Calculated properties

amorphous ternary oxide containing indium and gallium in a mole ratio of 2 to 1, mean spectrum of 8 random O atoms, quenched, defect-free, sample ID 2, 1 eV broadening applied, energy calibrant: measured ZnO peak
functional: r2SCAN with a full core hole
remark: not checked against measurements; a learned potential made the glass
peak cross-section of the O K-edge absorption (1st of 2 peaks): 0.96 Mb
peak cross-section of the O K-edge absorption (2nd of 2 peaks): 0.75 Mb